1. orthorhombic Mn₂C in Pnnm: DFT (r2SCAN) rms displacement along one axis at 0 K (Mn) 0.040 Å, rms displacement along one axis at 0 K (C) 0.054 Å
2. Ni3C in R-3c: DFT (r2SCAN) rms displacement along one axis at 0 K (Ni) 0.042 Å, rms displacement along one axis at 0 K (C) 0.053 Å
3. cubic CoFe₁₂Ge₃ in Pm3̄m: DFT (r2SCAN) rms displacement along one axis at 0 K (Fe) 0.042 Å, rms displacement along one axis at 0 K (Co) 0.042 Å, rms displacement along one axis at 0 K (Ge) 0.043 Å
4. orthorhombic La₃SbN₂ in Pmmn: DFT (r2SCAN) rms displacement along one axis at 0 K (La) 0.037 Å, rms displacement along one axis at 0 K (Sb) 0.041 Å, rms displacement along one axis at 0 K (N) 0.062 Å
5. tetragonal IrCoBiO₆ in P4₂nm: r2SCAN+U rms displacement along one axis at 0 K (Bi) 0.027 Å, rms displacement along one axis at 0 K (Co) 0.039 Å, rms displacement along one axis at 0 K (Ir) 0.025 Å, rms displacement along one axis at 0 K (O) 0.056 Å
6. NaZnHP2O7 in P-1: DFT (r2SCAN) rms displacement along one axis at 0 K (Na) 0.075 Å, rms displacement along one axis at 0 K (Zn) 0.044 Å, rms displacement along one axis at 0 K (H) 0.121 Å, rms displacement along one axis at 0 K (P) 0.041 Å, rms displacement along one axis at 0 K (O) 0.059 Å
7. tetragonal AlZn₂CuSe₄ in I4̄2m: DFT (r2SCAN) rms displacement along one axis at 0 K (Cu) 0.053 Å, rms displacement along one axis at 0 K (Zn) 0.048 Å, rms displacement along one axis at 0 K (Al) 0.052 Å, rms displacement along one axis at 0 K (Se) 0.042 Å
8. cubic copper nitride in Pm3̄m: DFT (r2SCAN) rms displacement along one axis at 0 K (Cu) 0.048 Å, rms displacement along one axis at 0 K (N) 0.051 Å
9. monoclinic MgV₂O₁₀P₂ in C2/m: r2SCAN+U rms displacement along one axis at 0 K (Mg) 0.052 Å, rms displacement along one axis at 0 K (V) 0.038 Å, rms displacement along one axis at 0 K (P) 0.038 Å, rms displacement along one axis at 0 K (O) 0.057 Å
10. orthorhombic Cu₆Y₂Sr₂Ba₂O₁₃ in Fmm2: DFT (r2SCAN) rms displacement along one axis at 0 K (Ba) 0.037 Å, rms displacement along one axis at 0 K (Sr) 0.044 Å, rms displacement along one axis at 0 K (Y) 0.036 Å, rms displacement along one axis at 0 K (Cu) 0.040 Å, rms displacement along one axis at 0 K (O) 0.062 Å
11. tetragonal CaFr₂H₄ in I4/mmm: DFT (r2SCAN) rms displacement along one axis at 0 K (Fr) 0.044 Å, rms displacement along one axis at 0 K (Ca) 0.056 Å, rms displacement along one axis at 0 K (H) 0.169 Å
12. monoclinic dysprosium tantalate in P2/c: DFT (r2SCAN) rms displacement along one axis at 0 K (Dy) 0.029 Å, rms displacement along one axis at 0 K (Ta) 0.026 Å, rms displacement along one axis at 0 K (O) 0.054 Å
13. trigonal yttrium oxycyanamide in P3̄m1: DFT (r2SCAN) rms displacement along one axis at 0 K (Y) 0.035 Å, rms displacement along one axis at 0 K (C) 0.057 Å, rms displacement along one axis at 0 K (O) 0.053 Å, rms displacement along one axis at 0 K (N) 0.064 Å
14. Ti3Al in P63/mmc: DFT (r2SCAN) rms displacement along one axis at 0 K (Ti) 0.043 Å, rms displacement along one axis at 0 K (Al) 0.049 Å
15. Rb2PtSe2 in Immm: r2SCAN+rVV10 rms displacement along one axis at 0 K (Rb) 0.053 Å, rms displacement along one axis at 0 K (Pt) 0.033 Å, rms displacement along one axis at 0 K (Se) 0.044 Å
16. triclinic SrMgCoP₂O₈ in P1̄: r2SCAN+U rms displacement along one axis at 0 K (Sr) 0.042 Å, rms displacement along one axis at 0 K (Mg) 0.056 Å, rms displacement along one axis at 0 K (Co) 0.042 Å, rms displacement along one axis at 0 K (P) 0.041 Å, rms displacement along one axis at 0 K (O) 0.058 Å
17. monoclinic MnZnLa₂O₆: r2SCAN+U rms displacement along one axis at 0 K (La) 0.034 Å, rms displacement along one axis at 0 K (Zn) 0.039 Å, rms displacement along one axis at 0 K (Mn) 0.034 Å, rms displacement along one axis at 0 K (O) 0.058 Å
18. tetragonal GaInCu₂Te₄ in I4̄: r2SCAN+rVV10 rms displacement along one axis at 0 K (Cu) 0.052 Å, rms displacement along one axis at 0 K (In) 0.042 Å, rms displacement along one axis at 0 K (Ga) 0.046 Å, rms displacement along one axis at 0 K (Te) 0.039 Å
19. monoclinic bismuth orthoborate in P2₁/c: DFT (r2SCAN) rms displacement along one axis at 0 K (Bi) 0.032 Å, rms displacement along one axis at 0 K (B) 0.054 Å, rms displacement along one axis at 0 K (O) 0.063 Å
20. monoclinic In₂BaSi₃O₁₀ in P2₁/m: DFT (r2SCAN) rms displacement along one axis at 0 K (Ba) 0.037 Å, rms displacement along one axis at 0 K (In) 0.033 Å, rms displacement along one axis at 0 K (Si) 0.040 Å, rms displacement along one axis at 0 K (O) 0.057 Å
21. orthorhombic lithium magnesium germanate in Pmn2₁: DFT (r2SCAN) rms displacement along one axis at 0 K (Li) 0.078 Å, rms displacement along one axis at 0 K (Mg) 0.051 Å, rms displacement along one axis at 0 K (Ge) 0.036 Å, rms displacement along one axis at 0 K (O) 0.055 Å
22. cubic Cu₂Ti₄O in Fd3̄m: DFT (r2SCAN) rms displacement along one axis at 0 K (Ti) 0.041 Å, rms displacement along one axis at 0 K (Cu) 0.041 Å, rms displacement along one axis at 0 K (O) 0.052 Å
23. tetragonal Ba₂GeSb₄S₁₀ in P4₂/mbc: r2SCAN+rVV10 rms displacement along one axis at 0 K (Ba) 0.044 Å, rms displacement along one axis at 0 K (Ge) 0.043 Å, rms displacement along one axis at 0 K (Sb) 0.043 Å, rms displacement along one axis at 0 K (S) 0.057 Å
24. MgZrN2 in I41/amd: DFT (r2SCAN) rms displacement along one axis at 0 K (Mg) 0.052 Å, rms displacement along one axis at 0 K (Zr) 0.033 Å, rms displacement along one axis at 0 K (N) 0.052 Å
25. trigonal FeNiAgF₆ in P3̄1c: r2SCAN+U rms displacement along one axis at 0 K (Ag) 0.047 Å, rms displacement along one axis at 0 K (Ni) 0.045 Å, rms displacement along one axis at 0 K (Fe) 0.044 Å, rms displacement along one axis at 0 K (F) 0.067 Å
26. LaAlGe in I41md: DFT (r2SCAN) rms displacement along one axis at 0 K (La) 0.034 Å, rms displacement along one axis at 0 K (Al) 0.055 Å, rms displacement along one axis at 0 K (Ge) 0.043 Å
27. hexagonal Rh₃La₇ in P6₃mc: DFT (r2SCAN) rms displacement along one axis at 0 K (La) 0.043 Å, rms displacement along one axis at 0 K (Rh) 0.051 Å
28. tetragonal LiGeBO₄ in I4̄: DFT (r2SCAN) rms displacement along one axis at 0 K (Li) 0.083 Å, rms displacement along one axis at 0 K (Ge) 0.035 Å, rms displacement along one axis at 0 K (B) 0.050 Å, rms displacement along one axis at 0 K (O) 0.053 Å
29. cubic RhZnBa₂O₆ in Fm3̄m: DFT (r2SCAN) rms displacement along one axis at 0 K (Ba) 0.035 Å, rms displacement along one axis at 0 K (Zn) 0.042 Å, rms displacement along one axis at 0 K (Rh) 0.030 Å, rms displacement along one axis at 0 K (O) 0.060 Å
30. orthorhombic potassium gallium hydride in Pnma: DFT (r2SCAN) rms displacement along one axis at 0 K (K) 0.073 Å, rms displacement along one axis at 0 K (Ga) 0.059 Å, rms displacement along one axis at 0 K (H) 0.170 Å
31. rhombohedral SnIn₂SrO₆ in R3̄: DFT (r2SCAN) rms displacement along one axis at 0 K (Sr) 0.042 Å, rms displacement along one axis at 0 K (In) 0.033 Å, rms displacement along one axis at 0 K (Sn) 0.031 Å, rms displacement along one axis at 0 K (O) 0.054 Å
32. Hf2ZrC3 in P-3m1: DFT (r2SCAN) rms displacement along one axis at 0 K (Hf) 0.026 Å, rms displacement along one axis at 0 K (Zr) 0.030 Å, rms displacement along one axis at 0 K (C) 0.051 Å